Computed values

DFT-r2SCAN predicts that ordered ScCd$_{0.75}$Zn$_{0.25}$ in #123 has a net magnetic moment μ of 0.0 μ_B/atom. DFT-r2SCAN predicts that Co$_{7}$Ni$_{6}$ in #166 has a net magnetic moment μ of 1.3 μ_B/atom. r²SCAN+U gives LiCrTiO$_{4}$ in #95 a net magnetic moment μ of 0.0 μ_B/atom. HSE06+D3 gives HgGaAlSe$_{4}$ in #82 a net magnetic moment μ of 0.0 μ_B/atom. r²SCAN+rVV10 gives Nb2Se in P4/nmm a net magnetic moment μ of 0.0 μ_B/atom. DFT-r2SCAN predicts that ordered AlSb$_{0.5}$P$_{0.5}$ in #160 has a net magnetic moment μ of 0.0 μ_B/atom. DFT-r2SCAN gives W$_{2}$MnB$_{2}$ in #127 a net magnetic moment μ of 0.0 μ_B/atom. DFT-r2SCAN gives Cd$_{6}$GeO$_{8}$ in #225 a net magnetic moment μ of 0.0 μ_B/atom. DFT-r2SCAN gives Ag$_{2}$GeTe$_{2}$Se in #44 a net magnetic moment μ of 0.0 μ_B/atom. DFT-r2SCAN predicts that BaAg$_{2}$Te$_{2}$ in #62 has a net magnetic moment μ of 0.0 μ_B/atom. DFT-r2SCAN predicts that ScOs$_{3}$B$_{2}$ in #191 has a net magnetic moment μ of 0.0 μ_B/atom. DFT-r2SCAN gives W$_{2}$CuAl$_{5}$ in #115 a net magnetic moment μ of 0.0 μ_B/atom. DFT-r2SCAN gives tetragonal spinel CdMn$_{2}$O$_{4}$ a net magnetic moment μ of 0.0 μ_B/atom. DFT-r2SCAN predicts that CaMn$_{2}$As$_{2}$ in #164 has a net magnetic moment μ of 0.0 μ_B/atom. r²SCAN+rVV10 gives Ge$_{3}$TeSe$_{2}$ in #156 a net magnetic moment μ of 0.0 μ_B/atom. DFT-r2SCAN gives Tb2MgSe4 in Fd-3m (remark: 4f moments left out) a net magnetic moment μ of 0.0 μ_B/atom.